ωB97M-V/C-PCM//B3LYP-D4 run on aqueous-phase scission of the silicon–germanium bond in Si(GeH3)(OH)F-GeH3 (a molecular model for SiGe) by HF, 3 additional explicit water molecules, 1 M etchant, associative mechanism (remark: this method missed its lab check; the change with temperature is unreliable; ωB97M-V's barriers for Ge and SiGe are far above those from measured etch rates) finished: log10 of the Eyring rate constant per bond (s⁻¹) at 80 °C and 1 M etchant = 2.0
HSE06 run on Ga vacancy (V_Ga) near the heterojunction of pseudomorphic Al0.25Ga0.75N with GaN(0001), 4.2 Å into GaN from interface 2, N-polarity (000-1) face of GaN touching Al0.25Ga0.75N, 4 bonds to N (remark: one site in one model; shallow levels aren't counted; the defect moves or rebonds away from this site; includes a wider rearrangement of the stack) finished: stable charge state at the VBM of GaN = 4 e, stable charge state for the Fermi level at the GaN conduction band minimum = -3 e
ωB97M(2) with measured sublimation enthalpies run on reaction Pt(acac)2(g) + 6 NH3(g) → Pt(s) + 6 HCN(g) + 4 CO(g) + 13 H2(g), acac: acetylacetonate (remark: the same calculation in ωB97M-V missed its lab check) finished: reaction enthalpy at 298 K = 13.30 eV
HSE06 on r2SCAN+rVV10 geometries run on strontium-doped Hf0.5Zr0.5O2 in the polar Pca2_1 phase, Sr on 3.12% of cation sites with compensating V_O on 1.56% of O sites, (001) film, biaxial strain ε = -1%, one Zr16Hf15SrO63 quasirandom cell, lowest-lying unconstrained +P to −P path found, 32 f.u. finished: theoretical E_gap (at the transition state) = 5.31 eV
ωB97M-V//ωB97X-D3(BJ) run on the reactant complex of the gas-phase abstraction TaH3Cp2 + O → TaH2Cp2 + OH, triplet (remark: not checked against measurements; strong spin-orbit coupling is left out) finished: H − H(separated reactants) at 298 K = -19.1 kJ mol⁻¹
r²SCAN run on selenium-doped Si3Ge (P-4m2) containing 7.5×10²⁰ cm⁻³ of substitutional Se_Ge (6.25% of that sublattice), atomically ordered alloy, regular array of charge-neutral dopants, local symmetry -42m, undoped lattice constants from r2SCAN (remark: not checked against measurements) finished: interatomic distance from Se averaged over its first nearest neighbors (1NN) = 2.550 Å, Se displacement from the substitutional site = 0.00 Å, average nearest-neighbor distance of the replaced atom in the undoped crystal = 2.396 Å
r2SCAN+rVV10 run on hydroxylated monoclinic ZrO2(-111), with 4.5 bridging OH per nm², surface Zr atom (bonded to 6 O, and to O of the adsorbate; 1.6 Å below the adsorbate-free surface's top heavy atom) beside intact adsorbed CF3COOH, coverage 0.75 per nm² (remark: at best metastable, as a reacted form is lower; a bond of the surface opens) finished: d_min(Zr–O) = 2.01 Å, distance from Zr to its farthest bonded O neighbor = 2.33 Å, Zr–O(ads) bond length = 2.66 Å
r²SCAN run on amorphous oxide of In and Ga in the atomic ratio 2:1, O atom (bonded to 3 In; 3.32 Å from the defect) at an O vacancy (charge 0; the missing O was bonded to 1 In and 2 Ga; nearest metals In at 1.5 Å, Ga at 1.9 Å, In at 3.2 Å, Ga at 3.2 Å and Ga at 3.4 Å) (remark: not checked against measurements; a learned potential made the glass; includes a lasting rearrangement of the glass; with the core hole its sign may differ) finished: initial-state O 1s core-level binding energy shift relative to the O average in the defect-free film = -0.19 eV, initial-state contribution to the O 1s binding energy shift, referenced to the same atom with no defect present = -0.08 eV
optB88-vdW//rev-vdW-DF2 run on SiH3Cl* dissociation to SiH2Cl* + H* on the (10-12) face of Si-terminated NbSi2 carrying 7.8 CH3 per nm², simulation cell of 1.53 nm² in the surface plane (remark: not checked against measurements; the surface itself rearranges; the layer rearranges into a higher form than its reference, and a lower one may exist; may include a further rebuilding of the surface) finished: energy change of the surface reaction, each species adsorbed on its own = -0.49 eV
ωB97M-V//ωB97X-D3(BJ) run on gas-phase dissociative ionization e⁻ + NbPhF4 → NbF4 + Ph⁺ + 2 e⁻ (remark: not checked against measurements) finished: thermochemical threshold at 0 K = 10.85 eV
rev-vdW-DF2 run on atomic carbon bound to Mo(110) in the presence of 2.3 preadsorbed acac ligands per nm², 1.75 nm² cell, acac: acetylacetonate (remark: this method missed its lab check on clean surfaces; the layer has a lower arrangement that the search missed) finished: ΔE_form (ref. CH4(g) and H2(g)) = 0.72 eV
LDA run on HfO2 + 6.25 at.% Gd (cation basis), orthorhombic Pbca, antipolar, with 1.56% of O sites empty to balance the dopant charge, +3% biaxial strain relative to the polar phase's (111) plane, lowest-energy orientation for this phase, one Hf30Gd2O63 SQS cell (remark: not checked against measurements) finished: shortest pseudocubic lattice parameter = 5.075 Å, pseudocubic lattice parameter bpc, with apc ≤ bpc ≤ cpc = 5.082 Å, longest pseudocubic lattice constant = 5.236 Å